{"formula": "Rh(acac)(cod) adsorbed on Rh(111) precovered with 5.7 NH per nm²", "case": "1.57 nm² cell, acac: acetylacetonate, cod: 1,5-cyclooctadiene", "xc": "rev-vdW-DF2", "net Bader charge on the adsorbate [e]": -0.04, "work function change on adsorption [eV]": 0.02, "highest harmonic wavenumber of the adsorbate [cm-1]": 3086}
{"formula": "cyclo[C(CCH)CHCHCHCHCH] adsorbed on Mo(110) precovered with 10.7 O per nm²", "case": "1.12 nm² cell", "xc": "rev-vdW-DF2", "remark": "the layer rearranges into a higher form than its reference, and a lower one may exist; the layer has a lower arrangement that the search missed", "net Bader charge on the adsorbate [e]": -0.80, "work function change on adsorption [eV]": -0.79, "highest harmonic wavenumber of the adsorbate [cm-1]": 3111}
{"formula": "atomic N adsorbed on clean Ru(0001)", "case": "coverage 0.99 per nm²", "xc": "r²SCAN+rVV10", "net Bader charge on the adsorbate [e]": -0.92, "work function change on adsorption [eV]": 0.06, "magnitude of the adsorbate's Hirshfeld spin moment [μB]": 0.00}
{"formula": "GeH4 on amorphous SiO2 with 4.1 OH/nm²", "case": "coverage 0.69 per nm², intact", "xc": "r²SCAN+rVV10", "remark": "one small patch, and a learned potential made the glass; the surface is metastable, as it has a lower form", "net Bader charge on the adsorbate [e]": 0.02, "vacuum level shift on adsorption [eV]": -0.01}
{"formula": "CH3C(C)C/Ir(111)", "xc": "rev-vdW-DF2", "net Bader charge on the adsorbate [e]": -0.62, "work function change on adsorption (one adsorbate per 1.03 nm²) [eV]": -0.58, "highest harmonic wavenumber of the adsorbate [cm-1]": 3027}
{"formula": "hexafluorobutadiene adsorbed on TiN(111), with a full layer of O in the places of the next N", "case": "coverage 1.08 per nm², intact", "xc": "r²SCAN+rVV10", "remark": "an idealized termination", "net Bader charge on the adsorbate [e]": 0.02, "work function change on adsorption [eV]": -0.14}
{"formula": "TiCpCl2 adsorbed on Si-terminated C49-TiSi2(021) (axes a < c < b)", "xc": "rev-vdW-DF2", "remark": "the surface itself rearranges", "net Bader charge on the adsorbate [e]": -0.35, "work function change on adsorption (one adsorbate per 1.36 nm²) [eV]": -0.70, "highest harmonic wavenumber of the adsorbate [cm-1]": 3156}